{"compound": "monoclinic zirconium oxide", "space_group": "P21/c", "system": "complex formed by the H interstitial and the H interstitial, charge -1, spin 1/2, about C1 symmetry, nucleus: Zr with 7 O at 2.11 to 2.29 Å and 1 H at 2.40 Å, with the most spin", "method": "PBEsol on HSE06 geometries", "remark": "not checked against measurements; this charge is never the stable one; the sign means little, as η is near 1", "quadrupole coupling eQVzz/h of ⁹¹Zr [MHz]": 16.9}
{"compound": "CaZn2Al2", "space_group": "I4/mmm", "method": "r2SCAN meta-GGA", "remark": "not checked against measurements", "ballistic conductance per area (across the (001) plane) [×10¹⁵ S/m²]": 0.571, "ballistic conductance per area (across the (100) plane) [×10¹⁵ S/m²]": 0.633, "ballistic conductance per area (across the (110) plane) [×10¹⁵ S/m²]": 0.635, "ballistic conductance per area (across the (101) plane) [×10¹⁵ S/m²]": 0.657, "ballistic conductance per area (across the (111) plane) [×10¹⁵ S/m²]": 0.643, "ballistic conductance per area (mean over all planes) [×10¹⁵ S/m²]": 0.638}
{"compound": "InGaZnO4", "space_group": "P2/m", "system": "Zn on Ga's site, Ga and Zn ordered in rows, charge 0, spin 1/2, about Cs symmetry, nucleus: Zn with 4 O at 1.94 to 1.98 Å, part of the defect, 2.52 Å from the atom with the most spin", "method": "HSE06 hybrid DFT", "quadrupole coupling eQVzz/h of ⁶⁷Zn [MHz]": 6.60, "field-gradient asymmetry η": 0.26, "net spin on the atom (in its Voronoi cell) [electrons]": 0.009, "net s spin on the atom (in its PAW sphere) [electrons]": -0.005, "net p spin on the atom (in its PAW sphere) [electrons]": -0.006, "net d spin on the atom (in its PAW sphere) [electrons]": 0.021}
{"compound": "Cu (111), bare", "system": "reaction Ru(EtCp)2 → C14H17Ru* + H* (by C-H scission; Ru(EtCp)2 = bis(ethylcyclopentadienyl)ruthenium) at a full inhibitor layer of diethyl sulfide (bound by Et2S → C4H9S* + ½ H2; 2.7 per nm²), 1.48 nm² cell, gas at 10 Pa", "method": "transition-state theory on r2SCAN+rVV10", "remark": "not checked against measurements; an unconfirmed saddle; the inhibitors move aside, over an unknown barrier; with estimated vibrations", "Arrhenius activation energy of the reaction from the adsorbed state (250 °C) [eV]": 1.50, "log10 of the prefactor of the reaction from the adsorbed state in s⁻¹ (250 °C)": 13.9, "log10 of the rate constant of the reaction from the adsorbed state in s⁻¹ (250 °C)": -0.6, "log10 of the reverse rate constant in s⁻¹ (250 °C)": 6.1, "log10 of the reaction probability per collision (250 °C)": -13.6}